DFT results

Formula & System & Method & Weight of the assigned motion in the band [%] \\
\hline
α-cristobalite SiO2(101) with 4.9 single silanols per nm² & band of the bend of OH bonded to Si (mixed with the Si-O stretch of OH bonded to Si; motion of the slab's own bonds; the lower in wavenumber of 2 such; one mode per cell) at the reacting site before the step O-SiMe3* + ZrCl4 → O-ZrCl3* + SiMe3Cl (earlier: SiMe3(NMe2) binds at O-H and loses NMe2 as HNMe2), 1.6 nm² cell & r2SCAN+rVV10 & 39 \\